Compound & Space group & Case & Functional & Net spin on the atom (in its Voronoi cell) [electrons] \\
\hline
4H-SiC & - & complex formed by C-site B and Si-site P, 4H polytype, charge +1, spin 1/2, on the quasi-cubic site of C and the quasi-cubic site of Si, about C1 symmetry, nucleus: P with 3 C at 1.82 Å and 1 B at 1.87 Å, part of the defect, 1.87 Å from the atom with the most spin & DD-PBE0 on HSE06 geometries & 0.005 \\
monoclinic HfO$_2$ & P2$_1$/c, monoclinic & complex formed by O-site C and Hf-site Mg, charge +1, spin 1/2, on the O site with 3 Hf at a mean 2.08 Å, about C1 symmetry, nucleus: Hf with 6 O at 2.03 to 2.23 Å and 1 C at 2.40 Å, 2.4 Å from the atom with the most spin & r2SCAN on HSE06 geometries & 0.044 \\